Computed values

beta-silicon nitride (space group P63/m, #176), C-for-Si substitution (C(Si)), charge state -2, C1 symmetry
functional: HSE06 at r2SCAN's lattice
remark: the defect has a further local mode, which wasn't calculated
mean separation of the defect's carbon atom from 3 neighbouring nitrogen atoms: 1.510 Å